Within PET-OMat-S (machine-learned potential), trigonal Pb₂ZnSeTe₂ (No. 156) (under an applied pressure of 3 GPa) is found to have a volume of 27.9 Å³/atom.

Within PBEsol, rhombohedral MoIr (No. 166) (+4.5% biaxial strain parallel to (0001)) is found to have a lattice constant a of 2.855 Å, a lattice constant c of 13.24 Å, a density of 15.35 g/cm³, a mean distance to the nearest neighbour of 2.755 Å, a shortest distance from Ir to its first shell of neighbours of 2.755 Å and a longest distance from Ir to its first shell of neighbours of 2.855 Å.

trigonal ReMoS₂Te₂ (No. 156) was studied in optB88-vdW, where its theoretical band gap equals 0.00 eV.

RuWCN (Pmn21) was studied in PET-MAD-S 1.6 (machine-learned potential), where its volume equals 10.4 Å³/atom.

rhombohedral CaBi₂SnO₆ (No. 148) ((0001)-plane biaxial strain: +1.5%, cell clamped out of plane) was studied in AM05 (remark: doubtful), where its electron effective mass equals 0.60 m_e.

Co4SnP (P-6m2) (at 4 GPa) was studied in MACE-MPA-0 (machine-learned potential), where its volume equals 12.0 Å³/atom.

Within vdW-DF-cx, orthorhombic SnGeO₄ (No. 31) (+2% biaxial strain parallel to (010)) is found to have an electron effective mass of 0.18 m_e.

A two-dimensional structure of ScInNb₂S₄Se₄ (biaxial in-plane strain ε = +2%) was studied in r2SCAN (remark: doubtful), where its ionization potential equals 5.80 eV.

Within PBE, orthorhombic HfNb₇C₂N₆ (No. 25) (-3.6% biaxial strain parallel to (100)) is found to have a density of states within about 0.4 eV of the Fermi level of 0.426 states/eV per atom, an energy relative to the unstrained cell of 71.57 meV/atom and a mean in-plane stress, positive in tension of -30.40 GPa.

SrCuNiAs2 (I-4m2) (-1.5% uniaxial strain along [100]) was studied in PBEsol, where its lattice constant c equals 10.49 Å, its density equals 6.807 g/cm³, its mean distance to the nearest neighbour equals 2.549 Å, its shortest distance from As to its first shell of neighbours equals 2.383 Å, its longest distance from As to its first shell of neighbours equals 2.399 Å and its mean transverse strain equals 0.710 %.

rhombohedral BiAlO₃ (No. 160) ((0001)-plane biaxial strain: +1.5%, cell clamped out of plane) was studied in HSE06@PBE, where its theoretical smallest direct gap equals 4.098 eV.

tetragonal SrSnTi₂O₆ (No. 123) (keeping the SrSnZr₂O₆ lattice) was studied in PBEsol, where its mean distance to the nearest neighbour equals 2.230 Å and its mean distance from the Ti site to its 6 nearest neighbours equals 2.061 Å.